Calculated properties

| formula | system | functional | remark | result |
|---|---|---|---|---|
| clean (110) facet of Mo | reaction MoOCl4 → MoOCl3* + Cl* at a full inhibitor layer of butylphosphonic acid (bound by BuPO3H2 → PC4H10O3* + ½ H2; 5.9 per nm²), less one molecule per cell,, 1.54 nm² slab cell, gas phase at 10 Pa | transition-state theory on r2SCAN+rVV10 | not checked against measurements; a product has no bond to the surface, and might desorb; each molecule is taken to wait as the bound ion; from a constrained structure, not a true saddle; the inhibitors move aside, over an unknown barrier; the reference layer relaxed to a lower form; the top may be a constrained point on the way into the layer; with estimated vibrations | log10 of the reverse rate constant in s⁻¹ (400 °C) 2.2 |
| amorphous Al2O3 with 7.2 OH per nm² | reaction O-H* + MoO2Cl2 → O-MoO2Cl* + HCl at a full inhibitor layer of 2,2,6,6-tetramethyl-3,5-heptanedione (enol) (bound by Hthd + OH* → C11H19O2* + H2O; 1.8 per nm²), 1.11 nm² cell, gas at 10 Pa | transition-state theory on optB88-vdW//r2SCAN+rVV10 | not checked against measurements; one patch of a glass that a learned potential made; the slab has a lower form; with estimated vibrations | log10 of the reverse rate constant in s⁻¹ (400 °C) 10.0 |
| clean (110) facet of W | reaction MoCl5 → MoCl4* + Cl* at a full inhibitor layer of 1,3-dimethylimidazol-2-ylidene (bound by IMe → C5H7N2* + ½ H2; 3.4 per nm²), 1.48 nm² slab cell, gas phase at 10 Pa | transition-state theory on rev-vdW-DF2//r2SCAN+rVV10 | not checked against measurements; an unconfirmed saddle; the inhibitors move aside, over an unknown barrier; with estimated vibrations | log10 of the reverse rate constant in s⁻¹ (400 °C) 9.6; log10 of the forward rate per site in s⁻¹, ignoring the reverse reaction (400 °C) 4.1 |
| clean (111) facet of Ir | reaction MoO2Cl2 → MoO2Cl* + Cl*, 1.02 nm² slab cell, gas phase at 10 Pa | transition-state theory on optB88-vdW//r2SCAN+rVV10 | r2SCAN+rVV10 missed its lab check on sticking probabilities; a higher saddle may lie on the way | log10 of the reverse rate constant in s⁻¹ (250 °C) 11.5 |
| native cobalt oxide, modelled as wurtzite CoO(0001) with 5.7 bridging OH/nm² | reaction O-H* + Mo(NMe2)4 → O-Mo(NMe2)3* + HNMe2 (Mo(NMe2)4 = tetrakis(dimethylamido)molybdenum), 1.40 nm² slab cell, gas phase at 10 Pa | transition-state theory on r2SCAN+rVV10 | this method missed its lab check on sticking probabilities; a spin crossing wasn't calculated | log10 of the reverse rate constant in s⁻¹ (250 °C) 5.8; log10 of the reaction probability per collision (250 °C) 0.0 |
| bare NiSi(010) surface, indexed in Pnma with b as the shortest axis | reaction MoCl5 → MoCl4* + Cl* at a full inhibitor layer of (dimethylamino)trimethylsilane (bound by SiMe3(NMe2) → SiC5H14N* + ½ H2; 0.9 per nm²), 1.13 nm² slab cell, gas phase at 10 Pa | transition-state theory on optB88-vdW//r2SCAN+rVV10 | not checked against measurements; an unconfirmed saddle; other bonds change too; the slab has a lower form; with estimated vibrations | log10 of the reverse rate constant in s⁻¹ (400 °C) 10.7 |
| AlN(0001) with 0.75 ML NH$_{2}$ + 0.25 ML NH$_{3}$ on the surface Al atoms | reaction N-H* + MoOF4 → N-MoOF3* + HF, 1.00 nm² slab cell, gas phase at 10 Pa | transition-state theory on ωB97M-V//r2SCAN+rVV10 | r2SCAN+rVV10 missed its lab check on sticking probabilities; an unconfirmed saddle; other bonds change too; the polar slab has an unscreened field; the saddle may be that of another motion; with estimated vibrations | log10 of the reverse rate constant in s⁻¹ (250 °C) 0.1; log10 of the reaction probability per collision (250 °C) -4.0 |
| clean (0001) facet of Ru | reaction RuO4 → RuO3* + O* at a full inhibitor layer of 3-hexyne (bound by hexyne → C6H9* + ½ H2; 3.2 per nm²), less one molecule per cell,, 1.57 nm² slab cell, gas phase at 10 Pa | transition-state theory on optB88-vdW//r2SCAN+rVV10 | not checked against measurements; from a constrained structure, not a true saddle; other bonds change too; with estimated vibrations | log10 of the reverse rate constant in s⁻¹ (250 °C) -2.0 |
| clean TiN(100) | reaction MoF6 → MoF5* + F* at a full inhibitor layer of pyridine (bound by pyridine → C5H4N* + ½ H2; 4.5 per nm²), 1.78 nm² slab cell, gas phase at 10 Pa | transition-state theory on rev-vdW-DF2//r2SCAN+rVV10 | not checked against measurements; each molecule is taken to wait as the bound ion; from a constrained structure, not a true saddle; the top may be a constrained point on the way into the layer; with estimated vibrations | log10 of the reverse rate constant in s⁻¹ (400 °C) 7.3 |
| clean (111) facet of Cu | reaction Ru(EtCp)2 → C14H17Ru* + H* (by C-H scission; Ru(EtCp)2 = bis(ethylcyclopentadienyl)ruthenium) at a full inhibitor layer of 2,2,6,6-tetramethyl-3,5-heptanedione (enol) (bound by Hthd → C11H19O2* + ½ H2; 1.3 per nm²), less one molecule per cell,, 1.48 nm² slab cell, gas phase at 10 Pa | transition-state theory on r2SCAN+rVV10 | not checked against measurements; an unconfirmed saddle; no path to this product was searched; the inhibitors move aside, over an unknown barrier; with estimated vibrations | log10 of the reverse rate constant in s⁻¹ (250 °C) 0.5 |
| a-HfO$_{2}$ with a surface OH coverage of 6.7 per nm² | reaction O-H* + HfCp(NMe2)3 → O-Hf(C5H5)(NMe2)2* + HNMe2 (HfCp(NMe2)3 = (cyclopentadienyl)tris(dimethylamido)hafnium) at a full inhibitor layer of bis(dimethylamino)dimethylsilane (bound by SiMe2(NMe2)2 + H* → SiC4H12N* + C2H7N; 1.7 per nm²), 1.19 nm² slab cell, gas phase at 10 Pa | transition-state theory on optB88-vdW//r2SCAN+rVV10 | not checked against measurements; a product has no bond to the surface, and might desorb; a surface atom is drawn up, over an unknown barrier; one patch of a glass that a learned potential made; with estimated vibrations | log10 of the reverse rate constant in s⁻¹ (250 °C) 3.0 |
| hydroxylated m-ZrO$_{2}$($\bar{1}$11) with 4.5 bridging OH/nm² | reaction O-H* + Hf(NMe2)4 → O-Hf(NMe2)3* + HNMe2 (Hf(NMe2)4 = tetrakis(dimethylamido)hafnium), 1.33 nm² slab cell, gas phase at 10 Pa | transition-state theory on rev-vdW-DF2//r2SCAN+rVV10 | this method missed its lab check on sticking probabilities | log10 of the reverse rate constant in s⁻¹ (250 °C) 7.0; log10 of the reaction probability per collision (250 °C) 0.0 |
| Cu$_{2}$O(100) with 5.6×10¹⁴ cm⁻² bridging OH (copper native oxide model) | reaction [C2H5O]* + HfCl4 → Cl* + [C2H5O]HfCl3 at a full inhibitor layer of ethanol (bound by EtOH + OH* → C2H5O* + H2O; 5.6 per nm²), less one molecule per cell,, 1.43 nm² slab cell, gas phase at 10 Pa | transition-state theory on rev-vdW-DF2//r2SCAN+rVV10 | not checked against measurements; from a constrained structure, not a true saddle; in the adsorbed product the ligand only bridges to the surface; other bonds change too; with estimated vibrations | log10 of the reverse rate constant in s⁻¹ (250 °C) 7.1 |
| a-SiO$_{2}$ with a surface OH coverage of 4.1 per nm² | reaction O-H* + SiH(NMe2)3 → O-SiH(NMe2)2* + HNMe2 (SiH(NMe2)3 = tris(dimethylamino)silane) at a full inhibitor layer of (dimethylamino)trimethylsilane (bound by SiMe3(NMe2) + H* → SiC3H9* + C2H7N; 2.8 per nm²), 1.45 nm² slab cell, gas phase at 10 Pa | transition-state theory on optB88-vdW//r2SCAN+rVV10 | not checked against measurements; a higher saddle may lie on the way; an unconfirmed saddle; one patch of a glass that a learned potential made; the by-product is still bonded; the slab has a lower form; with estimated vibrations | log10 of the reverse rate constant in s⁻¹ (250 °C) 8.2 |
| disordered RuO$_{2}$ on Ru(0001) with an OH density of 3.8 nm⁻² (ruthenium native-oxide model) | reaction O-H* + WF6 → O-WF5* + HF, 1.57 nm² slab cell, gas phase at 10 Pa | transition-state theory on optB88-vdW//r2SCAN+rVV10 | r2SCAN+rVV10 missed its lab check on sticking probabilities; a lower path may exist; its electronic state is in doubt; one patch of a glass that a learned potential made; other bonds change too; with estimated vibrations | log10 of the reverse rate constant in s⁻¹ (250 °C) 11.8 |
| bare Pt(111) | reaction MoCl5 → MoCl4* + Cl* at a full inhibitor layer of bis(dimethylamino)dimethylsilane (bound by SiMe2(NMe2)2 → SiC6H17N2* + ½ H2; 1.2 per nm²), less one molecule per cell,, 1.67 nm² cell, gas at 10 Pa | transition-state theory on rev-vdW-DF2//r2SCAN+rVV10 | not checked against measurements; with estimated vibrations | log10 of the reverse rate constant in s⁻¹ (400 °C) 11.4 |